1. wurtzite ZnO(10-10) hydroxylated to 3.0 terminal and 3.0 bridging OH plus 3.0 adsorbed H2O per nm², C atom (in C9H24HfN3; bonded to 3 H and N; 1.7 Å above the adsorbate-free surface's top heavy atom; one of 2 alike) of the adsorbed product of the step O-H* + Hf(NEtMe)4 → O-Hf(NEtMe)3* + HNEtMe, at a coverage of 0.75/nm²: PBEsol ΔSCF on r²SCAN+rVV10 geometries (remark: not checked against measurements; the product may have lower forms) C 1s core-level shift (CLS) vs. C bonded to 3 H and N in gas-phase TEMAH, averaged over 4 such atoms -1.28 eV
2. amorphous HfO2 surface with F at an areal density of 6.7 atoms/nm², C atom (bonded to 3 H and Al; C-Al 1.97 Å) of intact adsorbed AlMe2Cl, at a coverage of 0.84/nm²: PBEsol ΔSCF on r²SCAN+rVV10 geometries (remark: not checked against measurements; one small patch, and a learned potential made the glass; the surface is metastable, as it has a lower form) C 1s CLS (reference: C bonded to 3 H and Al in AlMe2Cl gas) -1.22 eV
3. α-cristobalite SiO2(101) surface with 4.9 F atoms per nm², C atom (bonded to 2 H, N and C; C-N 1.49 Å, C-C 1.52 Å) of intact adsorbed Hf(NEtMe)4, at a coverage of 0.61/nm²: r²SCAN ΔSCF on r²SCAN+rVV10 geometries (remark: not checked against measurements) C 1s chemical shift referenced to the carbon atom bonded to 2 H, N and C in the free tetrakis(ethylmethylamido)hafnium molecule 1.06 eV, initial-state component of the C 1s CLS relative to C bonded to 2 H, N and C in gaseous TEMAH 1.75 eV, carbon 1s core-level shift, final-state component, relative to C bonded to 2 H, N and C in gaseous TEMAH -0.69 eV
4. ZrO2(-111) (monoclinic, clean surface), C atom (bonded to 2 H, C and Zn, and to Zr of the surface) of intact adsorbed ZnEt2, at a coverage of 0.75/nm²: PBEsol ΔSCF on r²SCAN+rVV10 geometries (remark: not checked against measurements) core-level C 1s binding-energy shift relative to C bonded to 2 H, C and Zn in gaseous ZnEt2 -0.94 eV